Simulation summary

Within PBEsol, the band of the rock of SiH2 bonded to Cl and Si (mixed with the motion of the slab's own bonds; one mode per cell) at the reacting site after the step SiH2Cl2(g) → SiH2Cl* + Cl* (at the two atoms of one dimer (bare Si and bare Si)) on Si(001)-2×1 with adsorbed H on all spectator sites (2.4 nm² cell) (remark: the product may have lower forms) is found to have a harmonic wavenumber of 456 cm-1.
Within HSE06 at r²SCAN's lattice, a pair made of an interstitial H atom and a Si vacancy in 4H-SiC (4H polytype, charge -3, Cs symmetry, local vibrational mode: the highest of 3 found about its light atoms, mainly a stretch of C-H) (remark: further local modes may be missing) is found to have a harmonic wavenumber of 2947 cm-1.